DFT results

Calculations on an N vacancy near the interface of SiO2 on Si3N4 (model 2) (0.4 Å into the amorphous SiO2 from interface 2, at a site bonded to 3 Si) with HSE06 (remark: one site in one model; a metastable level; includes a wider rearrangement of the stack; the defect moves or rebonds away from this site; this method missed its lab check; includes rebonding) yield a vertical level above valence band of amorphous Si3N4 (charge 0 to +1) of -0.04 eV, a relaxation energy after the vertical transition (charge 0 to +1) of 2.94 eV and a mass-weighted displacement ΔQ between the charge states (+1/0) of 11.5 amu^½ Å.